According to r²SCAN, an O atom (bonded to 1 In and 2 Ga at 1.89 to 2.13 Å) in amorphous In-Ga oxide (In:Ga = 2:1) (defect-free, quenched sample 6) (remark: such values missed their lab check; a learned potential made the glass) has a C_Q (e²qQ/h) of ¹⁷O of 4.70 MHz and a ηQ of 0.34. According to r²SCAN, a Zn atom (bonded to 4 O; 3.65 Å from the defect) at interstitial H (charge +1; as a hydroxyl; nearest metals Zn at 2.3 Å, Zn at 2.4 Å, In at 2.5 Å, In at 2.7 Å and Zn at 2.9 Å) in amorphous ternary oxide containing indium and zinc in a mole ratio of 1 to 5 (remark: not checked against measurements; a learned potential made the glass; without the cell's charged background, about 0.2 eV higher per unit of positive charge; with the core hole its sign may differ) has an initial-state Zn 1s core-level binding energy shift relative to the Zn average in the defect-free film of -0.03 eV and an initial-state contribution to the Zn 1s binding energy shift, referenced to the same atom with no defect present of 0.00 eV. At the PBEsol on r2SCAN geometries level, a manganese substitutional on titanium in titanium monosilicide (Pnma) (remark: not checked against measurements) shows a dissolution energy of Mn with elemental bulk Mn and Ti as reference states of 1.87 eV. At the r²SCAN level, Zn-site-doped ZnSe (F-43m) with 6.9×10²⁰ Na atoms per cm³ (3.12% of that sublattice) (non-SOC calculation, ordered array of neutral impurities, host at its undoped r2SCAN lattice constants) (remark: the same calculation in HSE06 missed its lab check) shows a theoretical ΔEg (undoped host, same hole density, jellium background) of 0.019 eV, an increase in the optical gap ΔEg,opt (undoped host, equal hole density in jellium) of 0.290 eV, a hole optical effective mass (undoped host, same hole concentration, jellium background) of 0.698 m0 and an unscreened plasma energy of the undoped host at the same hole concentration with a jellium background of 1.16 eV. At the G0W0@ωB97X-D3(BJ)//ωB97X-D3(BJ) level, gaseous PH(CF3) (name: hydrido(trifluoromethyl)phosphorus) (remark: not checked against measurements) shows a vertical ionization energy from occupied level 13 (counted from the HOMO, degenerate levels as one) of 23.9 eV, a vertical ionization energy from occupied level 14 (counted from the HOMO, degenerate levels as one) of 24.0 eV, a vertical ionization energy from occupied level 15 (counted from the HOMO, degenerate levels as one) of 38.2 eV and a vertical ionization energy from occupied level 16 (counted from the HOMO, degenerate levels as one) of 40.9 eV. According to rev-vdW-DF2//r2SCAN+rVV10, WCl5 on fluorinated anatase-phase TiO2(101) with terminal and bridging F densities of 5.2 and 5.2 nm⁻² (molecular adsorption, coverage 0.86 nm⁻²) (remark: not checked against measurements; the gap nearly closes, so it's sensitive to the cell and method) has an electronic adsorption energy ΔE_ads, exothermic negative of -1.02 eV. At the r²SCAN level, a boron interstitial in ditantalum carbide (P-3m1) (lowest-energy site, B coordinated by 6 Ta and 2 C) shows a d_min(B-Ta) of 2.21 Å, a d_min(B-C) of 2.59 Å and a shortest distance from B to any Ta site of the undistorted host lattice of 2.17 Å. At the r2SCAN+rVV10 level, a shorted ferroelectric capacitor with P4mm KNbO3(001) meeting the terminal Ru plane of RuAl(001) at both interfaces (16 cation planes thick, ending in NbO2 below and KO above, CsCl-type RuAl strained to fit the film, abrupt single-domain model, polarized toward the top interface) (remark: not checked against measurements) shows a mean out-of-plane polar cation–anion displacement δz in the bulk crystal of 0.14 Å. At the PBEsol level, a silver interstitial in m-zirconium oxide (ground-state configuration along the migration path) (remark: a rival form or path lies close; not checked against measurements) shows a relaxation volume in charge state +2 with the Fermi level at the valence band maximum of 11.3 Å³ and a relaxation volume for q = +2, EF at the CBM of 13.2 Å³. At the HSE06 level, a complex of a gallium substitutional on magnesium and a lithium substitutional on magnesium in B1 magnesium monoxide (most favourable atomic arrangement for each defect charge) (remark: not checked against measurements) shows an Ω_rel at q = 0 of -2.0 Å³, a lower bound over defect orientations of the formation energy change per unit tensile biaxial strain in the (001) plane, defect charge 0 of 26 meV/%, an upper bound over defect orientations of the formation energy change per unit tensile biaxial strain in the (001) plane, defect charge 0 of 34 meV/%, a dE_f/dε for uniaxial stress ∥ [110] (ε > 0 in tension, q = 0, min. over orientations) of 12 meV/% and a rate of change of the formation energy with uniaxial-stress tensile strain along [110], q = 0, highest value over orientations of 20 meV/%. At the r2SCAN+rVV10 level, the etch step (*GeH)(*Si)2Si(OH) + HBr(g) → (*GeH)(*Si)SiBr(OH) + *SiH (HBr breaking the Si-Si back bond) on Si0.5Ge0.5(100) terminated by Si(OH)–Ge(H) dimers, on alternate sides of the row (initial-state d(Si–O) = 1.66 Å, d(Si–Si) = 2.35, 2.37 Å, d(Si–Ge) = 2.47 Å, 1.22 nm² surface cell) (remark: one random arrangement of the alloy; other bonds change too) shows a d_Si-Br (new bond, product) of 2.27 Å and a d_Si-H (new bond, product) of 1.49 Å. According to r²SCAN, Ge_Rh at the Σ3 (111)[1-10] STGB in CsCl-type RhAl (lowest-energy site, one solute atom per 0.61 nm²) has a shortest Ge-Rh distance from the solute of 2.51 Å, a shortest Ge-Al distance from the solute of 2.62 Å and a germanium solute atomic volume from Voronoi analysis of 15.0 Å³. At the ωB97M-V//ωB97X-D3(BJ) level, the gas-phase reaction Hf(CH3O)3Cp + SiH(OSiH3)3 → HfH(CH3O)3 + Si(OSiH3)3(cyclo[CHCHCHCHCH]) (second reactant: a molecular model of a hydride; surface modeled: silica) (remark: not checked against measurements; the saddle lies below the separated products; another of the model's groups binds in the highest saddle, which may lie too low) shows an enthalpy of activation at 298 K (singlet pathway, from separated reactants) of 95.5 kJ/mol. At the r²SCAN level, InN (P63mc) with Si on 2.78% of the In sites (8.9×10²⁰ cm⁻³) (periodic array of neutral dopants, at the undoped r2SCAN lattice, site symmetry 3m) (remark: not checked against measurements) shows a mean NN distance dNN of Si of 1.813 Å, a shortest nearest-neighbour bond length at the silicon atom of 1.805 Å, a max. Si NN distance of 1.816 Å, a Si displacement from the substitutional site of 0.01 Å and a mean bond distance between the atom to be replaced and its first neighbours in the perfect host crystal of 2.163 Å. According to r²SCAN, a Zn atom (bonded to 4 O at 2.00 to 2.11 Å) in amorphous In-Ga-Zn oxide (In:Ga:Zn = 1:3:6) (defect-free, quenched sample 5) (remark: such values missed their lab check; a learned potential made the glass) has a ⁶⁷Zn quadrupole coupling constant (C_Q) of 25.0 MHz and a ηQ of 0.68. According to r2SCAN ΔSCF, an O atom (of a hydroxyl; neighbours Ga at 1.88 Å (which has 4 O), In at 2.21 Å (5 O); H at 0.975 Å; 0.97 Å from the defect) at interstitial H (charge -1; as a hydroxyl; nearest metals Ga at 2.4 Å, Ga at 2.5 Å, Ga at 2.8 Å, In at 2.9 Å and In at 3.2 Å) in amorphous ternary oxide containing indium and gallium in a mole ratio of 1 to 2 (remark: a learned potential made the glass; metals trap two of the electrons, and in HSE06 such forms are almost never as stable as charge +1; includes a lasting rearrangement of the glass; without the cell's charged background, about 0.2 eV higher per unit of positive charge) has an EB(O 1s) − ⟨EB(O 1s, defect-free film)⟩ of 1.19 eV. According to PBEsol, O diffusion along the Σ5 (310)[001] symmetric tilt grain boundary in bcc Mo (remark: the same calculation in r2SCAN missed its lab check; the path in the bulk is nearly flat, and its top is unsure) has a change in diffusion activation energy from bulk to boundary (direction of lowest activation energy) of 0.80 eV. According to r²SCAN, an additional tungsten atom in the amorphous TiB2 matrix (relaxation started from the biggest holes in the network, averaged over sites) (remark: a learned potential made the glass) has a net Bader charge on W at the saddle point of the lowest-barrier jump of 0.47 e, a V_Bader(W) at the lowest-barrier saddle point of 16.7 Å³, a magnetic moment of W at the easiest hop's saddle of 0 μ_B and a nearest-neighbor distance of W at the saddle point of the lowest-barrier hop of 2.15 Å. According to RPBE on r2SCAN geometries, dissolved Zn in ruthenium monosilicide (Pm-3m) (rich limits from the elemental reference phases or the onset of spontaneous vacancy formation, neglecting secondary compound phases) (remark: the same calculation in r2SCAN missed its lab check; this route is in doubt) has an equilibrium activation energy Q for diffusion via Ru vacancies in the Ru-rich limit, measured from its lowest-energy site of 6.89 eV and a Q (V_Ru mechanism, equilibrium, Si-rich, from the most stable site) of 5.48 eV. According to r²SCAN, an O atom (neighbours Ga at 1.79 Å (which has 4 O), Ga at 1.87 Å (5 O), Ga at 1.99 Å (6 O)) in Ga2O3 in the amorphous state (melt-quench model no. 6, without defects) (remark: not checked against measurements; a learned potential made the glass) has an initial-state O 1s core-level binding energy shift relative to the O average in the defect-free film of -0.14 eV. At the rev-vdW-DF2 level, decomposition of adsorbed W(C2H4)Br to adsorbed WBr and adsorbed C2H4 on the W(110) surface (remark: this method puts whole depositions too far uphill) shows an energy change of the surface reaction, each species adsorbed on its own of 0.38 eV. According to r2SCAN+rVV10//rev-vdW-DF2, the reaction MoH2Cp2(g) + 2 SiH4(g) → MoSi2(s) + 10/3 C2H2(g) + 10/3 CH4(g) (remark: this method missed its lab check, putting depositions too far uphill) has a reaction energy from total electronic energies of 1.35 eV, a Gibbs reaction energy at 200 °C, all gases at 1 bar each of -1.10 eV, a Gibbs reaction energy at 300 °C, all gases at 1 bar each of -1.67 eV and a Gibbs reaction energy at 400 °C, all gases at 1 bar each of -2.25 eV. According to DD-r2SCAN, a cobalt substitutional on tin in tetragonal rutile tin(IV) oxide (most favourable atomic arrangement for each defect charge) (remark: not checked against measurements) has a charge-state transition level (−/0) referenced to the VBM of 1.33 eV, a pressure derivative of the (0/-1) level position above the valence-band maximum of 40 meV/GPa and a pressure coefficient of the depth of the (0/-1) charge transition level below the conduction band edge of 14 meV/GPa. According to HSE06-D3(BJ)//r2SCAN+rVV10, the reaction B(C2H5)3(g) → B(C2H5)2* + C2H5* (dissociative adsorption; B(C2H5)2 goes to the N atom and C2H5 to the Al atom) at two bonded surface atoms (bare Al and bare N) on bare AlN(10-10) (1.23 nm² surface cell) (remark: r2SCAN+rVV10 missed its lab check on barriers) has a barrier height ΔE‡ referenced to the adsorbed reactant state of 0.02 eV, a ΔE‡ relative to separated reactants of -2.36 eV and an activation barrier for the reverse reaction of 0.38 eV. According to LAK on r2SCAN geometries, an O vacancy holding one H (charge 0; as H on metal; the missing O was bonded to 1 In and 2 Ga; nearest metals Ga at 1.8 Å, In at 2.1 Å, Ga at 2.8 Å, In at 3.5 Å and Ga at 3.7 Å) in amorphous ternary oxide containing indium and gallium in a mole ratio of 1 to 1 (remark: not checked against measurements; a learned potential made the glass; it may ionize in a larger cell; this form is never the stable one in HSE06) has a square root of the second central moment of the full EPR spectrum due to In, Ga and H hyperfine interactions of 151.9 mT, an overall ESR hyperfine broadening from In, Ga and H nuclei (standard deviation σ, single dominant nucleus excluded) of 15.1 mT and a spin participation number divided by the number of atoms in the cell (N ≈ 180) of 0.022. According to PBE0-D3(BJ) on r2SCAN+rVV10 geometries, the reaction Si-N + CH3OH → Si-OCH3 + H-N of one molecule with one Si-N bond in Si2N2O in the amorphous state (averaged over 3 representative bonds) (remark: the same calculation in r2SCAN+rVV10 missed its lab check on reaction energies; a learned potential made the glass; at some sites the attacked bond doesn't fully break) has a reaction energy relative to the gas-phase molecule and the pristine glass (negative = exothermic) of 2.01 eV. According to DD-PBE0 on HSE06 geometries, a complex of substitutional arsenic and the carbon self-interstitial in cubic diamond (carbon) (net charge 0, electron spin 1/2, roughly Cs local symmetry) (remark: its atoms moved far from the named sites) has a summed spin population Σρ(As) of 0.00 electrons and a summed spin population Σρ(C) of 1.00 electrons. At the r2SCAN+rVV10 level, a loss peak (mostly the O-H stretch of weakly hydrogen-bonded OH bonded to Si) in the infrared difference spectrum (after less before, reacting groups only, field normal to the surface, 20 cm-1 line width) of the step O-SiMe3* + SiH(NMe2)3 → O-SiH(NMe2)2* + SiMe3(NMe2) (earlier: SiMe3(NMe2) binds at O-H and loses NMe2 as HNMe2) on α-cristobalite SiO2(101) surface with 4.9 single silanol groups per nm² (1.6 nm² supercell) (remark: not checked against measurements; the product may have lower forms) shows an IIR lost per cell (one line of equal height) of 17 km/mol. At the r²SCAN level, a Ge dangling bond (backed by three Ge) near the interface of HfO2 on Ge(001) (0.6 Å into the Ge from interface 1, the upper (001) face of Ge against HfO2, total charge 0, reaction: Ge• + HCl → Ge-Cl + H) (remark: one path at one site in one model; the released atom ends up bonded, not free; an end point may not be fully relaxed; more than one step, with one saddle converged; not checked against measurements) shows a reverse reaction barrier of 0.45 eV. According to HSE06 ΔSCF on r2SCAN+rVV10 geometries, a surface Cu atom (bonded to O, and to O of the adsorbate; 0.6 Å below the adsorbate-free surface's top heavy atom) beside intact adsorbed iPrOH on pristine Cu2O(111) (adsorbed at an areal density of 0.81/nm²) (remark: its lab check passed, but had no case like this; another termination may be more stable; the surface is metastable, as it has a lower form; includes a rearrangement of the slab; less sure for a transition metal in a compound) has a Cu 2p3/2 core-level shift with respect to the substrate line of 0.31 eV. According to PBEsol on r2SCAN geometries, Sc on Si's site in WSi2 (I4/mmm) (remark: not checked against measurements; may not be converged with the cell's size) has a dissolution energy of Sc with elemental bulk Sc and Si as reference states of 1.41 eV. According to ωB97M-V/C-PCM//B3LYP-D4, the aqueous cleavage of the Si-H bond of SiH(OH)2-H by OH⁻ (3 further explicit waters, etchant at 1 mol/L, associative path) (remark: this method missed its lab check) has a free energy of the pre-reaction complex with respect to the isolated reactants at 25 °C of -11.0 kJ/mol, a relative Gibbs energy of TS1 (Si-O formation, 25 °C, separated reactants taken as zero) of 31.7 kJ/mol, a ΔG of the first intermediate (adduct) vs. separated reactants at 25 °C of -4.9 kJ/mol, a Gibbs energy at 25 °C of the second transition state, where the silicon–hydrogen bond breaks, referenced to infinitely separated reactants of 33.1 kJ/mol, a G_rel of intermediate 2 after bond scission and attachment of a new group to the center (25 °C, reference: separated reactants) of -10.4 kJ/mol and a G_rel of the 3rd TS (H transfer, T = 25 °C, zero at separated reactants) of 0.1 kJ/mol.